B2GP-PLYP-D3(BJ)//ωB97X-D3(BJ) gives the gas-phase dissociative electron attachment e⁻ + Te(NCO)2 → Te(NCO)⁻ + NCO (remark: not checked against measurements) a thermochemical threshold energy at 0 K of 0.16 eV.
transition-state theory on rev-vdW-DF2//r2SCAN+rVV10 predicts that the reaction [C4H7O]* + HfCl4 → Cl* + [C4H7O]HfCl3* at a full inhibitor layer of butanoic acid (bound by nPrCOOH → C4H7O* + O* + ½ H2; 4.0 per nm²) on bare W(110) (1.48 nm² cell, gas at 10 Pa) (remark: not checked against measurements; the product can fall back, so it assumes a further step that takes 1 s; with estimated vibrations) has a log10 of the net rate per site in s⁻¹, ignoring competing reactions (150 °C) of -9.7, a log10 of the net rate per site in s⁻¹, ignoring competing reactions (250 °C) of -10.5 and a log10 of the net rate per site in s⁻¹, ignoring competing reactions (350 °C) of -11.0.
transition-state theory on r2SCAN+rVV10 gives the reaction O-H* + Ru(acac)3 → O-Ru(acac)2* + Hacac (Ru(acac)3 = tris(acetylacetonato)ruthenium) at a full inhibitor layer of bis(dimethylamino)dimethylsilane (bound by SiMe2(NMe2)2 + H* → SiC4H12N* + C2H7N; 2.1 per nm²) on OH-terminated amorphous SiO2 (4.1 OH nm⁻²) (1.45 nm² cell, gas at 10 Pa) (remark: not checked against measurements; crowded by its periodic images; one patch of a glass that a learned potential made; the slab has a lower form; with estimated vibrations) a Arrhenius activation energy of the reaction from the adsorbed state (250 °C) of 3.13 eV, a log10 of the prefactor of the reaction from the adsorbed state in s⁻¹ (250 °C) of 10.5 and a log10 of the rate constant of the reaction from the adsorbed state in s⁻¹ (250 °C) of -19.7.
HSE06+D3(BJ)//r2SCAN+rVV10 gives 4-atom ruthenium cluster on an unsupported MoS2 monolayer with one out of 16 upper-layer S atoms missing (lowest form found, unreacted with the surface) (remark: the same calculation in r2SCAN+rVV10 missed its lab check; each separated part has a vacancy of its own; rests on an intact structure that is metastable against reacting with the surface) a binding energy per atom against isolated adatoms (positive if bound) of -1.05 eV and an energy to split into adsorbed clusters of 2 and 2 atoms of -0.76 eV.
rev-vdW-DF2 gives the band of the rock of SiH3 bonded to Si (mixed with the motion of the slab's own bonds; 4 modes per cell) at the reacting site after the step Si2H6(g) → SiH3* + SiH3* (at the two atoms of one dimer (bare Si and bare Si)) on otherwise H-passivated Si(001)-(2×1) surface (2.4 nm² cell) (remark: not checked against measurements; the product may have lower forms) an infrared intensity (per cell, field normal to the surface) of 0.8 km/mol.
transition-state theory on optB88-vdW//r2SCAN+rVV10 gives (2,4-dimethylpentadienyl)(ethylcyclopentadienyl)ruthenium adsorbed on a full inhibitor layer of butanal (bound by butanal → C4H7O* + ½ H2; 3.8 per nm²), less one molecule per cell, on pristine Ru(0001) (1.57 nm² cell, gas at 10 Pa) (remark: not checked against measurements; with estimated vibrations) a log10 of the equilibrium fractional coverage by the intact molecule, ignoring reactions (250 °C) of -6.5.
DD-PBE0 on HSE06 geometries gives Mg on Si's site next to a vacancy of N in β-Si3N4 (space group P63/m) (charge 0, spin 1/2, on the N site with 3 Si at a mean 1.73 Å, about Cs symmetry, nucleus: Si with 3 N at 1.69 Å, with the most spin) (remark: this charge is never the stable one; the isotropic part lacks core polarization) an isotropic ²⁹Si hyperfine coupling a of -144 MHz and an axial ²⁹Si hyperfine coupling b (A∥ = a + 2b) of -20.2 MHz.
harmonic transition-state theory on RPBE//rev-vdW-DF2 predicts that the elementary step BH2N(C(CH3)(NCH(CH3)2))(CH(CH3)2)* → BHN(C(CH3)(NCH(CH3)2))(CH(CH3)2)* + H* over Co(0001) has a log10 of the backward rate constant in s⁻¹ (300 °C, per site at unit coverages) of 2.1 and a log10 of the reaction probability per collision from the gas (300 °C) of -16.0.
r2SCAN+rVV10 predicts that an inhibitor layer of butylsilane (bound by SiH3(nBu) → SiC4H11* + ½ H2) on bare Cu(111) (1.48 nm² cell) (remark: this method missed its lab check on layers' densities and losses) has a reaction energy per added molecule (from 4 to 4.7 per nm²) of -0.78 eV and a reaction energy per added molecule (from 4.7 to 5.4 per nm²) of -1.02 eV.
HSE06 ΔSCF on r2SCAN geometries gives an O atom (neighbours Ga at 1.90 Å (which has 5 O), In at 2.16 Å (5 O), In at 2.17 Å (6 O); 3.92 Å from the defect) at an O vacancy (charge 0; the missing O was bonded to 1 In and 2 Ga; nearest metals Ga at 1.4 Å, Ga at 1.7 Å, In at 2.3 Å, Ga at 3.5 Å and Zn at 3.6 Å) in amorphous In-Ga-Zn oxide (In:Ga:Zn = 2:3:1) (remark: not checked against measurements; a learned potential made the glass) a core-level O 1s binding-energy shift (relative to its element's mean in the defect-free film) of -0.41 eV.
r²SCAN predicts that an O atom (bonded to 2 In and 1 Ga; 2.99 Å from the defect) at interstitial H (charge -1; as H on metal; nearest metals In at 1.7 Å, In at 3.1 Å, In at 3.2 Å, Ga at 3.4 Å and Ga at 3.5 Å) in amorphous 2:2:1 indium-gallium-zinc oxide (remark: not checked against measurements; a learned potential made the glass; usually not the lowest form at this charge; includes a lasting rearrangement of the glass; without the cell's charged background, about 0.2 eV higher per unit of positive charge; with the core hole its sign may differ) has an initial-state O 1s binding-energy shift (relative to its element's mean in the defect-free film) of -0.39 eV and an initial-state O 1s binding-energy shift (relative to the same atom without the defect) of 0.02 eV.
scalar-relativistic r2SCAN gives a single gas-phase pair of neutral K and Ni atoms (lowest electronic state found, the interaction energy over the bare nuclei's repulsion) (remark: not checked against measurements) a screening function (1.1 Å apart) of 0.00565, a screening function (1.2 Å apart) of 0.00376, a screening function (1.3 Å apart) of 0.00243, a screening function (1.4 Å apart) of 0.00151, a screening function (1.5 Å apart) of 0.000901 and a screening function (1.6 Å apart) of 0.000516.
ωB97X-D3(BJ) predicts that gaseous GaEt2⁻ (singlet, anion of: diethylgallium) has a Ga-C distance (center to ligand) of 2.088 Å and a C-Ga-C angle of 95 degrees.
PBE0-D3(BJ)/SMD//B3LYP-D4 with no outer waters gives the aqueous conversion of [MoO3F2(H2O)]²⁻ (distorted octahedral, singlet) to [MoO3F2]²⁻ (trigonal bipyramidal, singlet) (balanced by liquid water) (remark: not checked against measurements) a standard Gibbs energy change at 25 °C of -16.6 kJ/mol.
r²SCAN gives an O vacancy in a stack of amorphous Al2O3 between W(110) electrodes with 6.2 more O per nm² (7.9 Å from the electrode's outer plane at interface 2, in the amorphous Al2O3, at a site bonded to 3 Al, 8.8×10¹³ per cm²) (remark: one site in one model) a charge state at the electrode's Fermi level of 2 e and a shortest distance across the vacancy, Al-Al of 3.09 Å.
r²SCAN predicts that Mg on Ni's site in MnP-type NiSi (space group Pnma) (remark: not checked against measurements) has a relaxation volume of 10.3 Å³, a slope of the formation energy with tensile biaxial strain in the (001) plane of -138 meV/% and a slope of the formation energy with tensile strain under uniaxial stress along [100] of -35 meV/%.
rev-vdW-DF2 predicts that MoOI3 on O-precovered Mo(110) (8.0 O/nm²) (1.12 nm² cell) (remark: this method missed its lab check on clean surfaces; the layer rearranges into a higher form than its reference, and a lower one may exist) has an adsorption energy (negative if bound) of -4.71 eV.
r2SCAN+rVV10 predicts that the reaction In(CH3)3(g) + NH2* → NH(In(CH3)2)* + CH4(g) (exchange with a surface group; the two bonds swap partners) at a surface In atom on (0001) surface of InN, hydrogen-terminated away from the reaction site (H on three top atoms in four, a neighbouring In bears H, 1.30 nm² cell) (remark: the surface rearranged as it relaxed) has a zero-point correction to the activation barrier (from the adsorbed state) of -0.11 eV, a zero-point correction to the transition-state energy (relative to the separated reactants) of -0.08 eV, a zero-point correction to the adsorption energy before reaction of 0.04 eV and a zero-point correction to the reaction energy (from the separated reactants to the separated products) of 0.00 eV.
HSE gives interstitial oxygen in low-density amorphous InGaZnO4 (5.53 g/cm³) (at a site where it rests at charge 0 as a peroxide ion, with O bonded to Zn at 2.06 Å, Ga at 2.23 Å, In at 2.43 Å, and O bonded to Zn at 2.03 Å, In at 2.19 Å) (remark: a learned potential made the glass; not checked against measurements, and a related check on crystals missed; a single hole may be bound too weakly; one site in one model) a transition level below conduction band (0/-1) of 0.90 eV, a transition level below conduction band (-1/-2) of 0.92 eV, a transition level above valence band (0/-1) of 1.77 eV and a transition level above valence band (-1/-2) of 1.75 eV.
r2SCAN+rVV10 predicts that a surface O atom (bonded to Hf, and to Hf of the adsorbate; 0.1 Å above the adsorbate-free surface's top heavy atom) beside the adsorbed product of the step (O)2HfCl2* + H2O → (O)2HfCl(OH)* + HCl (earlier: HfCl4 binds at O-H and loses Cl as HCl, then the grafted group loses Cl as HCl to another O-H) on hydroxylated monoclinic HfO2(-111), with 2.3 terminal OH and 2.3 bridging OH per nm² (coverage 0.76 per nm²) (remark: the product may have lower forms) has a bond length O-Hf of 2.05 Å and a bond length O-Hf (to the adsorbate) of 1.88 Å.
r2SCAN+rVV10 predicts that a single Rh adatom at a B step (with a triangular microfacet), with Ti in every second site of its edge, of Rh(111) (remark: this method missed its lab check on barriers; the adatom is metastable, as it's lower once it enters or rearranges the surface; the slab's magnetism may be an artefact; the added element's arrangement is assumed) has a hopping barrier on the upper terrace of 0.180 eV, a hopping barrier along the step's foot of 0.577 eV, a barrier for descending the step by a hop, from its upper edge of 0.727 eV, a Ehrlich-Schwoebel barrier by a hop (descent saddle less terrace saddle) of 0.096 eV, a barrier for descending the step by exchange, from its upper edge of 0.019 eV and a Ehrlich-Schwoebel barrier by exchange (descent saddle less terrace saddle) of -0.612 eV.
DFT-LDA predicts that rutile TiO2 with 1 Mg_Ti and 1 V_O per 8-f.u. cell (lowest arrangement found, (110) film clamped to the lattice of SnO2, space group P1, the ideal rutile cell's axes a ≤ b) (remark: not checked against measurements; for one orientation of the dopants; undoped rutile TiO2 comes out much too soft; includes local shifts around the defects) has a mean polar displacement of Ti along a of 0.083 Å, a mean polar displacement of Ti along b of 0.093 Å and a mean polar displacement of Ti along c of 0.033 Å.
DD-RSH-CAM gives zirconium-site carbon (C_Zr) in ZrO2 (space group No. 29) (remark: the carriers may be the host's own; a charge may not be stable) a transition level above valence band (+2/0) of 1.69 eV and a transition level below conduction band (+2/0) of 4.77 eV.
RPBE + transition-state theory with r2SCAN vibrations gives the Si vacancy on Ni/Si-terminated fluorite NiSi2(110) (ideal cut) (remark: the same calculation in r2SCAN missed its lab check on pure metals' adatoms; this ideal face wouldn't be stable in equilibrium) a log10 of the defect's own diffusion coefficient in cm²/s at 300 °C (along [-110]) of -9.3.